First-principles data

Q: What does DFT-r2SCAN give for Ca3Rh4P4 [I-43m]?
A: The Vzz at the P nucleus is -4.62 ×10²¹ V/m² and the quadrupole asymmetry parameter for phosphorus is 0.00.

Task: estimate the DFT-r2SCAN result for CdInCrS4 [Imma].
Answer: shortest Cr–S bond length 2.44 Å, shortest Cd–S bond length 2.51 Å and shortest In–S bond length 2.59 Å

Task: estimate the DFT-r2SCAN result for NiAg3Al6 [Pnnm].
Answer: ε2 at 3 eV excluding the intraband (Drude) term 17 and ε2 at 5 eV excluding the intraband (Drude) term 4.6

Task: estimate the r²SCAN+rVV10 result for SrPtBr4 [I-4m2].
Answer: CBM effective mass 0.66 mₑ

Task: estimate the DFT-HSE06 result for Ba3CaS4 [Cmmm].
Answer: calculated band gap 3.03 eV

Q: What does r²SCAN+U give for CeCmV2O8 [I-4m2]?
A: The effective DOS Nv (T = 300 K) is 1.6e+21 cm⁻³ and the separation of the two highest valence bands in the VBM spin channel is 2.34 eV.

Task: estimate the DFT-r2SCAN result for Y3Rh2Ge3 [Cmcm].
Answer: unscreened Drude plasma energy 2.92 eV, lowest unscreened intraband plasma energy over electric-field directions 2.13 eV, ħω of the lowest plasmon 15.55 eV, total solar absorptance of an opaque surface 50 %, luminous transmittance of a 10 nm thick film 33 % and spectral extent of optical hyperbolicity 0.00 eV

Task: estimate the DFT-r2SCAN result for LaAg3Al2 [P6/mmm].
Answer: modulus of the aluminum nuclear quadrupole coupling e²Qq/h 6.53 MHz and highest Al NQR frequency 1.96 MHz

Task: estimate the DFT-r2SCAN result for Y2CoRh [P4/mmm].
Answer: magnetic moment on the yttrium atom -0.17 μB, magnetic moment on the cobalt atom 1.41 μB and magnetic moment on the rhodium atom -0.13 μB

Q: What does DFT-r2SCAN give for Pd2Pt5Cu2 [C2/m]?
A: The n(Pd 4d) per atom summed over filled states is 9.3, the occupied Pd 4d band centre relative to EF is -2.88 eV, the n(Pt 5d) per atom summed over filled states is 9.0, the occupied Pt 5d band centre relative to EF is -3.17 eV, the n(Cu 3d) per atom summed over filled states is 9.7 and the occupied Cu 3d band centre relative to EF is -2.22 eV.

Task: estimate the DFT-r2SCAN result for Mg2VNi3Sb3 [Cc].
Answer: shortest V–Ni bond length 2.39 Å, shortest Ni–Sb bond length 2.50 Å and shortest Mg–Ni bond length 2.62 Å

Q: What does DFT-r2SCAN give for Ca3Pt2As4 [C2/m]?
A: The Re(ε) at 633 nm is 9.3 and the imaginary relative permittivity (2nk) at 633 nm is 14.